Simulation summary

OH-terminated amorphous SiO$_2$ (4.1 OH nm⁻²), C atom (in C4H10Al; bonded to 2 H, C and Al; one of 2 alike) of reacted AlEt3 (split into C4H10Al (on O) and C2H5 (on Si)), coverage 0.69 per nm²
functional: r2SCAN ΔSCF on r2SCAN+rVV10 geometries
remark: its lab check passed, but had no case like this; one small patch, and a learned potential made the glass; the surface is metastable, as it has a lower form; other products may be lower
C 1s binding energy (referenced to the vacuum level of the adsorbate-free surface, calibrated to one measured line): 289.26 eV